Simulation summary

[HSE06-D3(BJ)//r²SCAN+rVV10 with a CCSD(T) cluster correction] Si(111) with a single hydrogen atom chemisorbed on each first-layer silicon atom, etch step (*Si)3Si(OH) + HF(g) → (*Si)2SiF(OH) + *SiH (HF breaking the Si-Si back bond), 1.15 nm² cell (remark: not checked against measurements): initial-state adsorption energy E_ad (negative for binding) = -0.39 eV, product energy minus the sum of the isolated reactant energies = -0.46 eV